rev-vdW-DF2//r²SCAN+rVV10 gives the ligand transfer F* + Hacac → acac* + HF, which hands acac to a top Si atom (originally bonded to 3 O and 1 F) on low-cristobalite SiO2(101) with 4.9 F per nm² (1.63 nm² cell) (remark: r2SCAN+rVV10 missed its lab check on barriers) an intrinsic barrier from the adsorbed state of 1.21 eV, a transition-state energy relative to the separated reactants of 0.76 eV and an ETS − E_products(ads) of 0.35 eV.
HSE06-D3(BJ)//r²SCAN+rVV10 gives the reaction Hf(NMe2)4 → Hf(NMe2)3* + NMe2* (with further changes of bonds; Hf(NMe2)4 = tetrakis(dimethylamido)hafnium) on hydroxylated m-HfO2(-111) (2.3 terminal OH/nm², 2.3 bridging OH/nm²) (1.31 nm² cell) (remark: r2SCAN+rVV10 missed its lab check on barriers) a transition-state energy relative to the adsorbed state of 0.80 eV and a transition-state energy relative to the separated reactants of -2.35 eV.
rev-vdW-DF2//r²SCAN+rVV10 gives the reaction Si-H* + ZrCl4 → Si-Cl* + ZrHCl3 (ligand's swap with surface hydrogen) on Si(100)-(2×1), with one H on each dimer atom (1.18 nm² cell) (remark: not checked against measurements) a barrier height ΔE‡ referenced to the adsorbed reactant state of 1.06 eV, a transition-state energy relative to the separated reactants of 0.59 eV, a transition-state energy relative to the adsorbed products of 0.16 eV and an effective activation barrier E_eff (maximum height of any state above any preceding state, desorption included) of 1.63 eV.
RPBE//r²SCAN+rVV10 gives the reaction Cl* + H* → HCl(g) (recombinative desorption) at neighbouring atoms of two dimers in one row (Ge-Cl and Ge-H) on hydrogen-passivated (2×1) reconstruction of the germanium (001) surface, outside the reaction site (2.56 nm² cell) (remark: r2SCAN+rVV10 missed its lab check on barriers; no saddle was found) an E_act of 1.66 eV.
ωB97M-V//r²SCAN+rVV10 gives the ligand transfer F* + Sn(acac)2 → acac* + SnF(acac), which hands acac to a top Al atom (originally bonded to 2 O and 2 F) on amorphous Al2O3 with 7.2 F per nm² (1.11 nm² cell) (remark: r2SCAN+rVV10 missed its lab check on barriers; a higher saddle may lie on the way; one patch of a glass that a learned potential made; the surface is metastable, as it has a lower form) an intrinsic barrier from the adsorbed state of 0.72 eV, a transition-state energy relative to the separated reactants of -1.46 eV, an ETS − E_products(ads) of 0.97 eV and a max_(i<j) (Ej − Ei) along the reaction path, including desorption of 1.68 eV.
r²SCAN+rVV10 gives the etch step (*Si)SiH3 + *Ge-H → *Si + *Ge + SiH4(g) (SiH4 leaving, with a neighbour's H; once the site has reacted with 2 H2) on H-terminated Si0.5Ge0.5(100)-(2×1) with one H per dimer atom (at the Si that starts bonded to H at 1.48, H at 1.48, H at 1.49 and Si at 2.35 Å, whose 2.35 Å bond breaks, 1.22 nm² cell) (remark: this method missed its lab check on barriers; one random arrangement of the alloy) a forward barrier height ΔE‡ of 1.73 eV.
r²SCAN+rVV10 predicts that the reaction Ru(PhEt)(Et-chd) → RuC8H12(H)* + C8H10* (addition of the surface's N-H to its Et-chd ligand and its Ru, with what it took from the surface in brackets, in which further bonds part too; Ru(PhEt)(Et-chd) = (1-ethyl-1,4-cyclohexadiene)(ethylbenzene)ruthenium) on β-Si3N4(0001) slab carrying 6.0 OH and 6.0 NH surface groups per nm² (1.50 nm² cell) (remark: this method missed its lab check on barriers; a higher saddle may lie on the way; a lower path may exist; a spin crossing wasn't calculated; the slab has a lower form) has a transition-state energy relative to the adsorbed state of 2.50 eV and a transition-state energy relative to the separated reactants of 1.59 eV.
RPBE//r²SCAN+rVV10 gives the reaction H(g) + Cl* → HCl(g) (abstraction by a radical) at a surface Si atom on chlorine-passivated silicon (001) 2×1 surface with one buried P atom just under the reaction site (2.36 nm² cell) (remark: r2SCAN+rVV10 missed its lab check on barriers) a forward reaction barrier from the adsorbed state of 0.13 eV, a transition-state energy relative to the separated reactants of 0.22 eV, a barrier for the back reaction of the adsorbed products of 1.98 eV and a ΔE‡_overall, largest rise from any state to a subsequent one, desorption step included of 0.22 eV.